{"compound": "Fe3Ni5PdPt3", "space_group": "Pmmm, orthorhombic", "method": "GGA-PBEsol", "N(E) within ~0.4 eV of EF [states/eV per atom]": 0.950, "near-EF spin polarization [%]": -50.11, "largest single-site spin moment (m_max) [μ_B]": 3.064}
{"compound": "Ag2Co3Cu", "space_group": "P3m1, trigonal", "system": "+1.6% biaxial strain in the (0001) plane, other dimensions held", "method": "GGA-PBE", "N(E) within ~0.4 eV of EF [states/eV per atom]": 0.855, "near-EF spin polarization [%]": -61.74, "largest single-site spin moment (m_max) [μ_B]": 1.770, "strain-induced change in total energy [meV per atom]": 7.036, "mean in-plane stress σ∥ (positive = tensile) [GPa]": 4.957}
{"compound": "Ga2NP", "space_group": "Cm, monoclinic", "system": "+2% uniaxial strain along [100], other dimensions held", "method": "GGA-PBEsol", "N(E) within ~0.4 eV of EF [states/eV per atom]": 0.026, "strain-induced change in total energy [meV per atom]": 3.773, "σ (uniaxial, tension positive) [GPa]": 3.996}
{"compound": "AlB2In3N6", "space_group": "Amm2, orthorhombic", "method": "LDA", "remark": "doubtful", "N(E) within ~0.4 eV of EF [states/eV per atom]": 0.396}
{"compound": "pentaniobium trisilicide (Nb5Si3)", "space_group": "I4/mcm, tetragonal", "system": "+1% biaxial strain in the (001) plane", "method": "GGA-PBEsol", "N(E) within ~0.4 eV of EF [states/eV per atom]": 0.432, "strain-induced change in total energy [meV per atom]": 3.847, "mean in-plane stress σ∥ (positive = tensile) [GPa]": 4.045}
{"compound": "Fe8Co7Ni", "space_group": "P4/mmm", "system": "at 9 GPa", "method": "GGA-PBEsol", "remark": "doubtful", "N(E) within ~0.4 eV of EF [states/eV per atom]": 1.321, "near-EF spin polarization [%]": -37.08, "largest single-site spin moment (m_max) [μ_B]": 2.757}
{"compound": "Hf3C2N", "space_group": "C2/m", "method": "GGA-PBEsol", "N(E) within ~0.4 eV of EF [states/eV per atom]": 0.191}
{"compound": "VSeO5", "space_group": "Pnma", "system": "on the lattice of SnSeO5", "method": "GGA-PBE", "remark": "doubtful", "N(E) within ~0.4 eV of EF [states/eV per atom]": 0.237, "near-EF spin polarization [%]": 93.52}